Computed values

formula & space group & case & functional & remark & vacuum work function [eV] \\
\hline
NbV₅ intermetallic & P3̄m1 & (101̄0)-oriented surface, 11.1 Å thin film & DFT-PBEsol & - & 3.93 \\
RuAl₆Si₂ (ruthenium aluminum silicide) & P6̄2m & (101̄0)-oriented surface, 11.7 Å thin film & hybrid DFT (HSE06) & doubtful & 3.76 \\